Calculated properties

crystal	symmetry	functional	result
wurtzite MgSe	P63mc	r2SCAN	root mean square displacement (RMSD) of magnesium atoms along a single axis at 0 K 6.1 pm; root mean square displacement (RMSD) of magnesium atoms along a single axis at 300 K 12.4 pm; root mean square displacement (RMSD) of selenium atoms along a single axis at 0 K 4.7 pm; root mean square displacement (RMSD) of selenium atoms along a single axis at 300 K 11.5 pm
CdZn2O3	Cc	r2SCAN	root mean square displacement (RMSD) of oxygen atoms along a single axis at 0 K 5.6 pm; root mean square displacement (RMSD) of oxygen atoms along a single axis at 300 K 9.6 pm; root mean square displacement (RMSD) of zinc atoms along a single axis at 0 K 4.4 pm; root mean square displacement (RMSD) of zinc atoms along a single axis at 300 K 9.5 pm; root mean square displacement (RMSD) of cadmium atoms along a single axis at 0 K 4.2 pm; root mean square displacement (RMSD) of cadmium atoms along a single axis at 300 K 10.6 pm
trigonal AgInP2Se6	P-31c, #163	r2SCAN	root mean square displacement (RMSD) of phosphorus atoms along a single axis at 0 K 4.7 pm; root mean square displacement (RMSD) of phosphorus atoms along a single axis at 300 K 10.6 pm; root mean square displacement (RMSD) of selenium atoms along a single axis at 0 K 4.7 pm; root mean square displacement (RMSD) of selenium atoms along a single axis at 300 K 12.6 pm; root mean square displacement (RMSD) of silver atoms along a single axis at 0 K 6.0 pm; root mean square displacement (RMSD) of silver atoms along a single axis at 300 K 20.6 pm
melilite-type Pr2Be2GeO7	-	r2SCAN	root mean square displacement (RMSD) of beryllium atoms along a single axis at 0 K 5.9 pm; root mean square displacement (RMSD) of beryllium atoms along a single axis at 300 K 7.4 pm; root mean square displacement (RMSD) of oxygen atoms along a single axis at 0 K 5.4 pm; root mean square displacement (RMSD) of oxygen atoms along a single axis at 300 K 7.6 pm; root mean square displacement (RMSD) of germanium atoms along a single axis at 0 K 3.3 pm; root mean square displacement (RMSD) of germanium atoms along a single axis at 300 K 5.8 pm
CuBe2GaTe4	I-42m	r2SCAN	root mean square displacement (RMSD) of beryllium atoms along a single axis at 0 K 7.1 pm; root mean square displacement (RMSD) of beryllium atoms along a single axis at 300 K 10.6 pm; root mean square displacement (RMSD) of copper atoms along a single axis at 0 K 4.9 pm; root mean square displacement (RMSD) of copper atoms along a single axis at 300 K 11.0 pm; root mean square displacement (RMSD) of gallium atoms along a single axis at 0 K 4.3 pm; root mean square displacement (RMSD) of gallium atoms along a single axis at 300 K 9.5 pm
tetragonal HfZr3O8	I-42m, #121	r2SCAN	root mean square displacement (RMSD) of oxygen atoms along a single axis at 0 K 5.5 pm; root mean square displacement (RMSD) of oxygen atoms along a single axis at 300 K 8.1 pm; root mean square displacement (RMSD) of zirconium atoms along a single axis at 0 K 3.3 pm; root mean square displacement (RMSD) of zirconium atoms along a single axis at 300 K 6.5 pm; root mean square displacement (RMSD) of hafnium atoms along a single axis at 0 K 2.9 pm; root mean square displacement (RMSD) of hafnium atoms along a single axis at 300 K 6.6 pm
stannite-type CuZn2InS4	-	r2SCAN	root mean square displacement (RMSD) of sulfur atoms along a single axis at 0 K 5.0 pm; root mean square displacement (RMSD) of sulfur atoms along a single axis at 300 K 9.1 pm; root mean square displacement (RMSD) of copper atoms along a single axis at 0 K 5.3 pm; root mean square displacement (RMSD) of copper atoms along a single axis at 300 K 12.3 pm; root mean square displacement (RMSD) of zinc atoms along a single axis at 0 K 4.8 pm; root mean square displacement (RMSD) of zinc atoms along a single axis at 300 K 10.4 pm
2H-MoSeS	-	r2SCAN	root mean square displacement (RMSD) of sulfur atoms along a single axis at 0 K 4.5 pm; root mean square displacement (RMSD) of sulfur atoms along a single axis at 300 K 7.5 pm; root mean square displacement (RMSD) of selenium atoms along a single axis at 0 K 3.7 pm; root mean square displacement (RMSD) of selenium atoms along a single axis at 300 K 7.3 pm; root mean square displacement (RMSD) of molybdenum atoms along a single axis at 0 K 3.2 pm; root mean square displacement (RMSD) of molybdenum atoms along a single axis at 300 K 6.4 pm
chalcopyrite Ga2SbAs	-	r2SCAN	root mean square displacement (RMSD) of gallium atoms along a single axis at 0 K 4.4 pm; root mean square displacement (RMSD) of gallium atoms along a single axis at 300 K 9.8 pm; root mean square displacement (RMSD) of arsenic atoms along a single axis at 0 K 4.1 pm; root mean square displacement (RMSD) of arsenic atoms along a single axis at 300 K 8.9 pm; root mean square displacement (RMSD) of antimony atoms along a single axis at 0 K 3.7 pm; root mean square displacement (RMSD) of antimony atoms along a single axis at 300 K 9.1 pm
zinc-blende GeSi	-	r2SCAN	root mean square displacement (RMSD) of silicon atoms along a single axis at 0 K 4.8 pm; root mean square displacement (RMSD) of silicon atoms along a single axis at 300 K 8.0 pm; root mean square displacement (RMSD) of germanium atoms along a single axis at 0 K 4.0 pm; root mean square displacement (RMSD) of germanium atoms along a single axis at 300 K 7.9 pm
MgZnTeSe	R3m	r2SCAN	root mean square displacement (RMSD) of tellurium atoms along a single axis at 0 K 4.0 pm; root mean square displacement (RMSD) of tellurium atoms along a single axis at 300 K 11.2 pm
β-Zr2O(PO4)2	-	r2SCAN	root mean square displacement (RMSD) of oxygen atoms along a single axis at 0 K 6.0 pm; root mean square displacement (RMSD) of oxygen atoms along a single axis at 300 K 9.5 pm; root mean square displacement (RMSD) of phosphorus atoms along a single axis at 0 K 3.8 pm; root mean square displacement (RMSD) of phosphorus atoms along a single axis at 300 K 6.1 pm; root mean square displacement (RMSD) of zirconium atoms along a single axis at 0 K 3.2 pm; root mean square displacement (RMSD) of zirconium atoms along a single axis at 300 K 6.1 pm
rhombohedral SrZrN2	R-3m, #166	r2SCAN	root mean square displacement (RMSD) of nitrogen atoms along a single axis at 0 K 5.7 pm; root mean square displacement (RMSD) of nitrogen atoms along a single axis at 300 K 7.5 pm; root mean square displacement (RMSD) of strontium atoms along a single axis at 0 K 3.7 pm; root mean square displacement (RMSD) of strontium atoms along a single axis at 300 K 7.1 pm; root mean square displacement (RMSD) of zirconium atoms along a single axis at 0 K 3.7 pm; root mean square displacement (RMSD) of zirconium atoms along a single axis at 300 K 7.6 pm
zinc-blende BeS	F-43m	r2SCAN	root mean square displacement (RMSD) of beryllium atoms along a single axis at 0 K 6.6 pm; root mean square displacement (RMSD) of beryllium atoms along a single axis at 300 K 8.6 pm; root mean square displacement (RMSD) of sulfur atoms along a single axis at 0 K 4.6 pm; root mean square displacement (RMSD) of sulfur atoms along a single axis at 300 K 7.2 pm
orthorhombic AgCu2PS4	Pmn21, #31	r2SCAN	root mean square displacement (RMSD) of silver atoms along a single axis at 0 K 5.3 pm; root mean square displacement (RMSD) of silver atoms along a single axis at 300 K 15.5 pm
MgCd3Te4	Amm2	r2SCAN	root mean square displacement (RMSD) of magnesium atoms along a single axis at 0 K 6.4 pm; root mean square displacement (RMSD) of magnesium atoms along a single axis at 300 K 14.3 pm; root mean square displacement (RMSD) of cadmium atoms along a single axis at 0 K 4.9 pm; root mean square displacement (RMSD) of cadmium atoms along a single axis at 300 K 15.4 pm; root mean square displacement (RMSD) of tellurium atoms along a single axis at 0 K 4.3 pm; root mean square displacement (RMSD) of tellurium atoms along a single axis at 300 K 13.2 pm
orthorhombic Cu8GeS6	-	r2SCAN	root mean square displacement (RMSD) of sulfur atoms along a single axis at 0 K 5.2 pm; root mean square displacement (RMSD) of sulfur atoms along a single axis at 300 K 10.6 pm; root mean square displacement (RMSD) of copper atoms along a single axis at 0 K 5.9 pm; root mean square displacement (RMSD) of copper atoms along a single axis at 300 K 15.7 pm; root mean square displacement (RMSD) of germanium atoms along a single axis at 0 K 4.0 pm; root mean square displacement (RMSD) of germanium atoms along a single axis at 300 K 8.8 pm
MgZn7O8	Cm	r2SCAN	root mean square displacement (RMSD) of oxygen atoms along a single axis at 0 K 5.4 pm; root mean square displacement (RMSD) of oxygen atoms along a single axis at 300 K 8.1 pm; root mean square displacement (RMSD) of magnesium atoms along a single axis at 0 K 5.0 pm; root mean square displacement (RMSD) of magnesium atoms along a single axis at 300 K 7.9 pm; root mean square displacement (RMSD) of zinc atoms along a single axis at 0 K 4.2 pm; root mean square displacement (RMSD) of zinc atoms along a single axis at 300 K 8.4 pm
hexagonal YInO3	P63cm, #185	r2SCAN	root mean square displacement (RMSD) of oxygen atoms along a single axis at 0 K 5.5 pm; root mean square displacement (RMSD) of oxygen atoms along a single axis at 300 K 7.6 pm; root mean square displacement (RMSD) of yttrium atoms along a single axis at 0 K 3.5 pm; root mean square displacement (RMSD) of yttrium atoms along a single axis at 300 K 6.4 pm; root mean square displacement (RMSD) of indium atoms along a single axis at 0 K 3.3 pm; root mean square displacement (RMSD) of indium atoms along a single axis at 300 K 6.5 pm
Ba3SiO5	I4/mcm	r2SCAN	root mean square displacement (RMSD) of oxygen atoms along a single axis at 0 K 6.7 pm; root mean square displacement (RMSD) of oxygen atoms along a single axis at 300 K 11.8 pm; root mean square displacement (RMSD) of silicon atoms along a single axis at 0 K 4.3 pm; root mean square displacement (RMSD) of silicon atoms along a single axis at 300 K 7.6 pm; root mean square displacement (RMSD) of barium atoms along a single axis at 0 K 3.8 pm; root mean square displacement (RMSD) of barium atoms along a single axis at 300 K 9.3 pm
stannite Cu2HgGeS4	I-42m, #121	r2SCAN	root mean square displacement (RMSD) of sulfur atoms along a single axis at 0 K 5.0 pm; root mean square displacement (RMSD) of sulfur atoms along a single axis at 300 K 9.9 pm; root mean square displacement (RMSD) of copper atoms along a single axis at 0 K 5.4 pm; root mean square displacement (RMSD) of copper atoms along a single axis at 300 K 13.0 pm; root mean square displacement (RMSD) of germanium atoms along a single axis at 0 K 4.1 pm; root mean square displacement (RMSD) of germanium atoms along a single axis at 300 K 8.8 pm
tetragonal MgCdZn2Te4	I-42m, #121	r2SCAN	root mean square displacement (RMSD) of magnesium atoms along a single axis at 0 K 6.2 pm; root mean square displacement (RMSD) of magnesium atoms along a single axis at 300 K 13.0 pm; root mean square displacement (RMSD) of zinc atoms along a single axis at 0 K 5.1 pm; root mean square displacement (RMSD) of zinc atoms along a single axis at 300 K 13.1 pm; root mean square displacement (RMSD) of cadmium atoms along a single axis at 0 K 4.7 pm; root mean square displacement (RMSD) of cadmium atoms along a single axis at 300 K 13.8 pm
orthorhombic AgInS2	Pna21, #33	r2SCAN	root mean square displacement (RMSD) of sulfur atoms along a single axis at 0 K 5.5 pm; root mean square displacement (RMSD) of sulfur atoms along a single axis at 300 K 12.6 pm; root mean square displacement (RMSD) of silver atoms along a single axis at 0 K 5.7 pm; root mean square displacement (RMSD) of silver atoms along a single axis at 300 K 18.4 pm; root mean square displacement (RMSD) of indium atoms along a single axis at 0 K 4.3 pm; root mean square displacement (RMSD) of indium atoms along a single axis at 300 K 12.1 pm
HfS3	P21/m	r2SCAN	root mean square displacement (RMSD) of sulfur atoms along a single axis at 0 K 5.1 pm; root mean square displacement (RMSD) of sulfur atoms along a single axis at 300 K 9.4 pm; root mean square displacement (RMSD) of hafnium atoms along a single axis at 0 K 3.1 pm; root mean square displacement (RMSD) of hafnium atoms along a single axis at 300 K 7.7 pm